Calculated properties

CH3C(CH)C(CH2)CH3(a) → CH3C(C)C(CH2)CH3(a) + H(a) on the Ru(0001) facet by RPBE//rev-vdW-DF2 -> forward activation barrier from the adsorbed reactant 0.25 eV
MoO2(C2H5)F(ads) → MoO2F(ads) + C2H5(ads) on Mo(110) by r2SCAN+rVV10//rev-vdW-DF2 (remark: the same calculation in rev-vdW-DF2 missed its lab check) -> forward activation barrier from the adsorbed reactant 0.36 eV